Calculated properties

compound & space group & system & method & remark & electron effective mass m* [m_0] & lab value \\
\hline
AlGa$_3$N$_4$ & Pc & - & vdW-DF-cx & - & 0.20 & - \\
BiSb$_3$S$_6$ & - & two-dimensional (2D) nanosheet, uniaxial ΔL/L$_0$ = +1% along the in-plane direction orthogonal to a shortest lattice vector & PBE & - & 0.54 & - \\
MgAl2SnO6 & R32 & - & PBEsol & - & 0.31 & - \\
PbHfSi$_3$O$_9$ & P$\bar{6}$c2 & - & SCAN & - & 1.61 & - \\
Pb$_2$LaNbO$_6$ & Fm$\bar{3}$m & - & PBE & - & 0.29 & - \\
TiSnS$_4$ & P$\bar{3}$m1 & (0001) biaxial strain, ε$_∥$ = +2.4%, ε$_⊥$ = 0 & TPSS & - & 0.78 & - \\
YAlO$_3$ & I4/mcm & - & PBE & - & 0.65 & - \\
tetragonal PbTiO3 & P4mm & +1.6% uniaxial strain along [110], other dimensions held & PBEsol & doubtful & 0.82 & - \\
InGa$_2$BN$_4$ & P3m1 & 4 GPa & rev-vdW-DF2 & - & 0.20 & - \\
BaPbZr$_2$O$_6$ & Amm2 & under biaxial strain of -2% in the (100) plane & PBEsol & - & 0.63 & - \\
ScInSiGeO$_7$ & P1 & under biaxial strain of -2.4% in the (001) plane & PBE & - & 0.45 & - \\
Al$_2$PAs & F$\bar{4}$3m & - & revPBE & - & 0.32 & - \\
CsGaTe$_2$ & C2/c & (010) biaxial strain, ε$_∥$ = -3%, ε$_⊥$ = 0 & PBEsol & - & 0.33 & - \\
GeC & F-43m & on the lattice of SiC & r2SCAN & - & 0.31 & - \\
Pb$_2$ZrSnO$_6$ & Pmm2 & +1.5% [100] uniaxial strain & mBJ & - & 0.39 & - \\
Ge4SSe2Te & Pm & +4.5% uniaxial strain along [001], other dimensions held & PBEsol & - & 0.29 & - \\
BaSrZr$_2$O$_6$ & P4/mmm & [100], [001] shear strain component = +3.6% & r2SCAN+rVV10 & doubtful: the result may have an error that comes from the set-up or the analysis & 0.51 & - \\
TiYTa$_2$O$_8$ & C2 & - & PBEsol+U & - & 1.47 & - \\
CdInAlO4 & Imma & +1.5% biaxial strain in the (001) plane & LDA & - & 0.20 & - \\
HfZr$_2$TiO$_8$ & P$\bar{4}$2m & - & PBE & doubtful & 1.91 & - \\
YPaO$_4$ & I4$_1$/amd & (001) biaxial strain, ε$_∥$ = +4.5%, ε$_⊥$ = 0 & r2SCAN+D3(BJ) & - & 2.51 & - \\
Ga3B2N5 & I-4m2 & - & LAK & - & 0.33 & - \\
GaAl$_3$P$_3$As & R3m & +2.4% [0001] uniaxial strain & LDA & - & 0.33 & - \\
CdZn$_2$In$_2$O$_6$ & R3m & - & PBE & - & 0.12 & - \\
Pb$_2$ZrTiO$_6$ & Pmm2 & under biaxial strain of +1.2% in the (010) plane & PBE & doubtful & 0.53 & - \\
beta-Sn$_3$N$_4$ & - & - & LDA & - & 0.14 & - \\
Sn$_2$GeSiO$_8$ & P2/m & (001) biaxial strain, ε$_∥$ = +2.25%, ε$_⊥$ = 0 & PBE & - & 0.18 & - \\
K3ClI2 & P-3m1 & - & WC & - & 0.36 & - \\
SiO2 & Pna21 & - & optB88-vdW & - & 0.55 & SiO2 (amorphous): electron mass 0.5 m_e (film, tunnelling effective mass, thermally grown thin oxide, Fowler-Nordheim tunnelling) \\
In$_6$Se$_5$S & - & two-dimensional (2D) nanosheet, uniaxial strain of +2% parallel to the shortest primitive vector, no Poisson relaxation & PBEsol & - & 0.18 & - \\
Sn5Ge3O8 & Cm & - & LDA & - & 0.36 & - \\
BaSrTi2O6 & Pm & +0.75% uniaxial strain along [010] & PBEsol & doubtful: the cells may differ in a second way, such as a distortion that only some of them made, so their differences needn't come from the stated change & 0.58 & - \\